Computed values

When a Cl atom (bonded to In, and to Ir of the surface; one of 2 alike) of intact adsorbed InCl3 on Ir(111)-(2×2) with 0.25 ML of O in fcc sites (surface concentration Γ = 0.98 nm⁻²) is calculated with PBEsol ΔSCF on r²SCAN+rVV10 geometries (remark: its lab check passed, but had no case like this; partly dissociated, with a bond stretched by over 18%), the BE(Cl 2p3/2) relative to the Fermi edge with single-line experimental calibration is 197.59 eV.
When a Ga atom (in Cl5Ga2; bonded to 3 Cl, and to O of the surface) of the adsorbed product of the step O-H* + Ga2Cl6 → O-Ga2Cl5* + HCl on hydroxylated α-Al2O3(0001), with 15.3 bridging OH per nm² (coverage 0.73 per nm²) is calculated with r²SCAN on r²SCAN+rVV10 geometries (remark: the product may have lower forms), the ground-state Bader charge of Ga is 1.70 e, the q_Bader(Ga) with the core hole (hole charge included) is 2.01 e and the number of electrons gained by the adsorbate on core-hole formation from Bader analysis, which overestimates the charge transfer is 0.23.
When an orthorhombic (Pca2_1) ZrO2(001) ferroelectric capacitor with Mo(110) electrodes at zero bias (8 cation planes thick, bcc Mo strained to fit the film, abrupt single-domain model, polarization counted from cubic fluorite, with 1/2 N added for each outermost cation at its top interface, polarized away from the top interface) is calculated with LDA on r²SCAN+rVV10 geometries (remark: not checked against measurements; includes any change in the interface's reconstruction), the energy relative to the stoichiometric interface (N2 reference at 0 K, uncorrected) is -2.35 eV per N added.
When a B–vacancy defect pair (B_Si–V_Si) in zinc-blende Si0.5Ge0.5 (an ordered alloy, charge 0, Cs symmetry, local vibrational mode: the 3rd highest of 3, mainly a stretch of Ge-B) is calculated with RPBE at r²SCAN's lattice (remark: the cell may be too small; may depend on the cell's size and k-points), the harmonic vibrational frequency is 491 cm⁻¹.
When [VO(C2H5O7P2)(OH)(H2O)2]2− in water (distorted octahedral, doublet, ligand bound by 2 phosphoryl O, protonated at alcohol O and phosphoryl O; ligand, in any protonation state: 1-hydroxyethane-1,1-diphosphonate) is calculated with B3LYP-D4/C-PCM with no outer waters, the O–H distance for the bond involving the most positive hydrogen atom is 0.972 Å, the zero-point vibrational energy (ZPVE) is 428.9 kJ/mol and the CN_V is 6.
When Ti replacing Mo (Ti_Mo) in 2H-MoS2 (#194) (spin magnetic moments of 0 and 1 μB in charge states 0 and -1, respectively) is calculated with HSE06, the mass-weighted atomic displacement between the relaxed 0 and -1 charge states is 0.34 amu^½ Å and the largest shift in atomic position between the relaxed 0 and -1 charge states is 0.01 Å.
When a free-standing (112) film of 16 cation layers cut from tetragonal (P42/nmc) ZrO2 (indexed on a 3.6 × 3.6 × 5.2 Å cell, bare) is calculated with r²SCAN on r²SCAN+rVV10 geometries (remark: not checked against measurements; it may have no barrier to the lower form; only metastable), the surface energy γ (mean of both faces) is 1.65 J m⁻², the ΔE_tot w.r.t. the bulk P21/c phase is 318.3 meV per cation and the absolute vacuum-level difference between the two surfaces is 0.01 eV.
When Mg replacing In (Mg_In) in bixbyite In2O3 (at the 24d position, 6 × O at ⟨d⟩ = 2.19 Å) is calculated with r²SCAN with HSE06 band edges (remark: the host's gap may be too narrow; the carriers probably lie mostly on the host's atoms; this method missed its lab check), the charge-state transition level (+1/−1) referenced to the VBM is 1.14 eV and the charge-state transition level (+1/−1) under the CBM is 1.47 eV.
We ran r²SCAN on r²SCAN+rVV10 geometries on an O atom (in C4H13HfO4; bonded to H, C and Hf) of reacted Hf(OMe)4 (turned into C4H13HfO4 (with H from the slab, on O)) on amorphous SiO2 terminated with 2.1 OSiMe3 and 2.1 OH per nm² (surface concentration Γ = 0.69 nm⁻²) (remark: one small patch, and a learned potential made the glass; the surface is metastable, as it has a lower form; other products may be lower) and found that its ground-state Bader charge of O is -1.22 e, its q_Bader(O) with the core hole (hole charge included) is -0.77 e and its number of electrons gained by the adsorbate on core-hole formation from Bader analysis, which overestimates the charge transfer is 0.10.
When a Pb adatom on Cu(100) is calculated with r²SCAN+rVV10, the d(ad–Cu), shortest, most stable site is 2.68 Å, the vertical distance above the outermost atom of the clean surface, at the minimum-energy site is 1.98 Å, the q_Bader at the most stable adsorption site is 0.28 e and the abs(μ_spin) on the adatom (Hirshfeld, lowest site) is 0.00 Bohr magnetons.
We ran PBEsol + Landauer transport on bcc W(110) stacked on bcc V(110) (bottom layer named first, 9:8 surface-cell coincidence, residual strain ≤ 0.1%, close-packed rows at 19° to those of the preceding crystal) (remark: the same calculation in r2SCAN missed its lab check; an idealized interface; its magnetic state is unsure) and found that its spin-up specific resistance is 2.58 fΩ m² and its AR_↓ is 2.58 fΩ m².
When the SiHCl2–Cl bond-breaking step SiHCl3* → SiHCl2* + Cl* on Si-terminated t-MoSi2(112) with 4.0 PF3 nm⁻² preadsorbed (1.24 nm² surface supercell) is calculated with harmonic transition-state theory on r²SCAN+rVV10//rev-vdW-DF2 (remark: the same calculation in rev-vdW-DF2 missed its lab check on clean surfaces' barriers; an adsorbed state may be short-lived; the layer has a lower arrangement that the search missed; the search may have missed a lower arrangement of the layer; only an estimate, as no saddle converged), the log10 of the forward rate constant in s⁻¹ at 200 °C is 4.0, the log10 of the forward rate constant in s⁻¹ at 300 °C is 5.3 and the log10 of the forward rate constant in s⁻¹ at 400 °C is 6.2.
We ran PBEsol on HSE06 geometries on a C–S defect pair (C_O–S_O) in monoclinic Ga2O3 (charge +1, spin 1/2, on the O site with 3 Ga at a mean 1.91 Å and the O site with 3 Ga at a mean 1.91 Å, about C1 symmetry, nucleus: Ga with 5 O at 1.92 to 2.09 Å and 1 S at 2.35 Å, 3.32 Å from the atom with the most spin) (remark: this charge is never the stable one) and found that its e²qQ/h for ⁶⁹Ga is 6.91 MHz and its spin-up minus spin-down electron count in the atom's Voronoi cell is 0.012 electrons.
We ran r²SCAN on a Zn atom (bonded to 4 O at 1.84 to 2.01 Å) in Ga-Zn-O in the amorphous phase (Ga:Zn at. ratio 1:2) (quenched, defect-free, sample ID 7) (remark: such values missed their lab check; a learned potential made the glass) and found that its ⁶⁷Zn quadrupolar coupling constant C_Q is 21.0 MHz and its asymmetry parameter of the nuclear quadrupole interaction is 0.84.
When the abstraction reaction SiH(CH3)3 + Br → SiH(CH2)(CH3)2 + HBr in the gas phase is calculated with collision-limit rate theory on r²SCAN-D4//ωB97X-D3(BJ) (remark: no saddle was found, and the real rate may be far lower; a second search found a slower path, over a saddle), the decadic logarithm of an upper limit on the reaction rate constant in cm³ per molecule per second at 100 °C in the high-pressure limit is -12.9, the decadic logarithm of an upper limit on the reaction rate constant in cm³ per molecule per second at 200 °C in the high-pressure limit is -11.7, the decadic logarithm of an upper limit on the reaction rate constant in cm³ per molecule per second at 300 °C in the high-pressure limit is -10.8 and the decadic logarithm of an upper limit on the reaction rate constant in cm³ per molecule per second at 400 °C in the high-pressure limit is -10.3.
We ran TASK on r²SCAN+rVV10 geometries on 2H-WSe2 (P63/mmc) with a substitutional Ge_Se density of 6.7×10²⁰ cm⁻³ (2.08% of the Se sublattice) (neutral dopants periodically arranged in the layered bulk, cell fixed to the undoped r2SCAN+rVV10 one, spin-orbit interaction omitted) (remark: not checked against measurements) and found that its conduction band edge shift ΔE_c on doping (lowest split level) is -0.066 eV, its unfolded spectral weight of the lowest component of the split conduction band minimum is 29 %, its doping-induced energy shift of the second level from the bottom of the split CB edge manifold is 0.033 eV and its CB-edge spectral weight in the 2nd-lowest split level is 60 %.
We ran rev-vdW-DF2 on the NH2 adlayer on the Al-terminated NiAl(100) surface (1.0 nm² surface supercell) (remark: not checked against measurements; at best metastable in rev-vdW-DF2; a forced packing, past saturation) and found that its ΔE_f per adsorbate at 14.1 nm^-2 vs. NH3(g) and H2(g), mean is -0.66 eV.
We ran ωB97M-V/SMD//B3LYP-D4 on Si–O bond cleavage in Si(OSiH3)(OH)2-OH (a cluster model of SiO2) by H2PO4⁻ in aqueous solution (extra explicit waters: 3, etchant: 1 M, mechanism: associative, path: alternative to the lowest found) (remark: this method missed its lab check) and found that its overall free-energy barrier ΔG‡ (25 °C, largest climb from the reactants or any earlier minimum) is 47.7 kJ/mol.
When an ordered monolayer of the alcohol C10H5F17O (R-OH → RO* + H*, R = 1H,1H,2H,2H-perfluorodecyl, H* on a surface anion) on bare tetragonal SrTiO3(001), TiO2-ended (2.2 molecules per nm², 2 per cell) is calculated with BEEF-vdW on rev-vdW-DF2 geometries (remark: this kind of calculation missed its lab check; such changes were mostly too negative), the surface-dipole contribution to the work function change on coating (vacuum-level step, no band bending) is 0.12 eV.
We ran r²SCAN on Hf replacing Mg (Hf_Mg) in Al2MgO4 spinel (#227) and found that its QTAIM charge of the Hf atom with the defect in the -1 charge state is 1.50 e.
We ran r²SCAN on HSE06 geometries on a S-vacancy complex (S_C–V_C) in diamond (C) (charge -1, spin 1/2, about D3d symmetry, nucleus: C with 4 C at 1.53 to 1.55 Å, 4.08 Å from the atom with the most spin, mean of 12 alike) and found that its spin-up minus spin-down electron count in the atom's Voronoi cell is 0.003 electrons.
We ran harmonic transition-state theory on rev-vdW-DF2 on MoP(PF3)2* → Mo(PF3)2* + P* on the Mo/N-terminated β-Mo2N(001) surface (remark: this method missed its lab check on barriers; the saddle has no imaginary mode on a rigid slab) and found that its log10 of the forward rate constant in s⁻¹ at 200 °C is 11.6, its log10 of the forward rate constant in s⁻¹ at 300 °C is 11.8, its log10 of the forward rate constant in s⁻¹ at 400 °C is 12.0 and its log10 of the reverse rate constant in s⁻¹ at 300 °C, per site at unit coverages is 9.8.
When an O atom (bonded to 1 In, 1 Ga and 1 Zn; 3.19 Å from the defect) at an O vacancy with one H 3.0 Å away (charge -1; as H on metal; the missing O was bonded to 2 Ga and 1 Zn; the metals nearest to the vacant site are Zn at 1.8 Å, In at 2.0 Å, In at 2.5 Å, Ga at 3.3 Å and Ga at 3.5 Å) in amorphous In-Ga-Zn oxide (In:Ga:Zn = 2:3:1) is calculated with HSE06 on r²SCAN geometries (remark: such values missed their lab check; a learned potential made the glass; metals trap two of the electrons, and in HSE06 such forms are almost never as stable as charge +1; includes a lasting rearrangement of the glass), the C_Q (e²qQ/h) of ¹⁷O is 5.48 MHz.
We ran rev-vdW-DF2 on interstitial N in the Mo(111) subsurface (weakest-bound of 3 N_ads per cell (5.8 nm⁻²) taken to its lowest-energy site with depth between 2.15 and 4.3 Å, the rest remaining N_ads) and found that its lowest of the three vibrational frequencies of N (host atoms fixed) is 410 cm⁻¹, its N vibrational frequency (second highest of three modes, frozen lattice) is 425 cm⁻¹ and its highest of the three N normal-mode frequencies in a rigid host is 794 cm⁻¹.
We ran r²SCAN+rVV10 on ferroelectric orthorhombic (Pca2_1) ZrO2 with 1.56% uncompensated oxygen vacancies (per O site) ((111) orientation, +2% equibiaxial strain, Zr32O63 simulation cell, homogeneous switching through the tetragonal (T) phase) and found that its average displacement of the anions with respect to the cations is 0.544 Å and its path-averaged Z* per anion is -1.96 e.
When the second intermediate in the aqueous cleavage of the Ge-Ge bond of Ge(OH)3-GeH3 (a cluster model of germanium) by water (helped by NH3) (3 further explicit waters, etchant at 1 mol/L, associative path; at this point: with the bond broken and a new group on the center) is calculated with B3LYP-D4/C-PCM, the germanium–germanium separation along the bond to the leaving group is 4.092 Å.
When a shorted capacitor of polar (Pca21) Hf0.5Zr0.5O2 (001) between W(110) electrodes (8 cation planes thick, ordered alloy, bcc W strained to fit the film, abrupt single-domain model, polarization counted from cubic fluorite, with 1/2 N added for each outermost cation at its top interface) is calculated with TASK on r²SCAN+rVV10 geometries (remark: not checked against measurements; such voltages were far off in lab checks, mostly with the wrong sign), the internal bias voltage at zero displacement field (top minus bottom electron barrier height) is 0.06 V.
We ran PBEsol on perovskite SrZrO3 with 2 In for Zr and 1 O vacancy in 8 formula units (lowest arrangement found, stress-free, space group Pm, pseudocubic axes a ≤ b ≤ c, single domain at 0 K and fixed strain) (remark: the same calculation in r2SCAN+rVV10 missed its lab check) and found that its mean static relative permittivity is 29.4, its static relative permittivity along the a axis is 33.7, its static relative permittivity along the b axis is 26.9 and its static permittivity parallel to the c axis is 27.5.
We ran LAK on r²SCAN geometries on an H atom (neighbours In at 1.85 Å (which has 4 O); nearest O at 2.59 and 2.70 Å) at an O vacancy with one H 2.3 Å away (charge 0; as H on metal; the missing O was bonded to 3 In and 1 Zn; the metals nearest to the vacant site are In at 1.9 Å, In at 2.0 Å, In at 2.7 Å, Zn at 2.7 Å and In at 3.4 Å) in a-InGaZnO (In:Ga:Zn = 5:1:3) (remark: not checked against measurements; a learned potential made the glass; the structure isn't a minimum in HSE06; this form is never the stable one in HSE06) and found that its isotropic ¹H HFCC is 84.3 MHz, its smallest-magnitude eigenvalue of the ¹H hyperfine matrix is 82.5 MHz, its ¹H hyperfine coupling tensor principal component (intermediate in magnitude) is 83.7 MHz and its principal hyperfine parameter A_ii of ¹H (largest in magnitude) is 86.8 MHz.
We ran BEEF-vdW + harmonic transition-state theory on rescaled rev-vdW-DF2 geometries and vibrations on sulfur ingress at the Si/Ti-terminated (0001) face of Ti5Si3 (starting at the energetically preferred surface site and ending at the preferred site in the first 2.15 Å below the surface, 2.1 S atoms/nm²) (remark: not checked against measurements) and found that its log₁₀ k (T = 200 °C, k in s⁻¹) is -20.4, its log₁₀ k (T = 300 °C, k in s⁻¹) is -14.7 and its log₁₀ k (T = 400 °C, k in s⁻¹) is -10.6.
We ran scalar-relativistic LDA on an isolated pair of neutral Os and Tl atoms (lowest electronic state found, head-on collision, by centre-of-mass energy) (remark: not checked against measurements; lacks spin-orbit coupling, which matters here) and found that its distance of closest approach r_0 at E = 1 eV is 2.005 Å, its distance of closest approach r_0 at E = 3 eV is 1.928 Å, its distance of closest approach r_0 at E = 10 eV is 1.769 Å, its distance of closest approach r_0 at E = 30 eV is 1.551 Å and its distance of closest approach r_0 at E = 100 eV is 1.280 Å.
When RuSi (#221) (isobaric, 8 GPa hydrostatic pressure) is calculated with r²SCAN, the unit-cell parameter a is 2.887 Å. When RuSi (α, CsCl type, Pm-3m) at ambient pressure is measured, a = 2.9 Å.